PBE run on Zr4Co7Ge6 (Im-3m, No. 229) finished: density of states within about 0.4 eV of the Fermi energy = 0.534 states/eV per atom
GFN1-xTB (tight binding) run on Ti2NbMoS8 (C2/m) finished: density of states within about 0.4 eV of the Fermi energy = 0.927 states/eV per atom, arithmetic mean of the Voigt and Reuss shear moduli = 17.40 GPa, aggregate Young's modulus Y (VRH) = 43.12 GPa
r2SCAN run on TiCrAlC (P3m1, No. 156), at 2 GPa finished: density of states within about 0.4 eV of the Fermi energy = 0.589 states/eV per atom
PBEsol run on Pb3CdSn2S6 (Cmmm, No. 65) (remark: doubtful: the average over energy may be far from the value at the Fermi level itself, and can even change the other way) finished: density of states within about 0.4 eV of the Fermi energy = 0.057 states/eV per atom
PBE run on Zr4Ti2NbN7 (R-3m, No. 166) finished: density of states within about 0.4 eV of the Fermi energy = 0.398 states/eV per atom
revTPSS run on Sr2ZrRuO6 (Pmna, No. 53) finished: density of states within about 0.4 eV of the Fermi energy = 0.229 states/eV per atom, DOS spin polarization near E_F = -70.10 %, largest atomic spin magnetic moment = 1.404 μ_B
PBE run on Co3NiSi8 (Cmmm, No. 65) finished: density of states within about 0.4 eV of the Fermi energy = 0.258 states/eV per atom
LDA run on ordered PtS0.75SeTe0.25 (Cm, No. 8) finished: density of states within about 0.4 eV of the Fermi energy = 0.320 states/eV per atom
PBEsol run on WMo5N6 (P-3m1, No. 164) finished: density of states within about 0.4 eV of the Fermi energy = 0.481 states/eV per atom
PBEsol run on CoNiGeSi (Pmm2, No. 25), -2.25% uniaxial strain along [100], other dimensions held finished: density of states within about 0.4 eV of the Fermi energy = 0.428 states/eV per atom, DOS spin polarization near E_F = -20.27 %, largest atomic spin magnetic moment = 0.475 μ_B, energy relative to the unstrained structure = 4.141 meV atom⁻¹, uniaxial stress (tension positive) = -4.952 GPa
PBEsol run on TiRuO4 (Pmn21, No. 31), -2.25% uniaxial strain along [001] (remark: doubtful) finished: density of states within about 0.4 eV of the Fermi energy = 0.429 states/eV per atom, DOS spin polarization near E_F = -4.60 %
r2SCAN+D3(BJ) run on Sb (R-3m, No. 166) (remark: doubtful) finished: density of states within about 0.4 eV of the Fermi energy = 0.440 states/eV per atom
LDA run on Hf2ZrNbO8 (Pmm2, No. 25), -2.4% biaxial strain in the (010) plane (remark: doubtful) finished: density of states within about 0.4 eV of the Fermi energy = 0.245 states/eV per atom
PBE run on VNbO4 (Pmma, No. 51) finished: density of states within about 0.4 eV of the Fermi energy = 0.412 states/eV per atom, DOS spin polarization near E_F = 51.18 %, arithmetic mean of the Voigt and Reuss shear moduli = 26.67 GPa, aggregate Young's modulus Y (VRH) = 74.28 GPa, largest atomic spin magnetic moment = 1.079 μ_B
PBE run on MnFePtNi (Pmm2), +1% biaxial strain in the (010) plane (remark: doubtful) finished: density of states within about 0.4 eV of the Fermi energy = 0.947 states/eV per atom, largest atomic spin magnetic moment = 3.504 μ_B, energy relative to the unstrained structure = 1.073 meV atom⁻¹, mean in-plane stress σ_∥ (positive = tensile) = 1.366 GPa
RPBE run on Fe3Co2Mn7 (P-4m2, No. 115) finished: density of states within about 0.4 eV of the Fermi energy = 1.475 states/eV per atom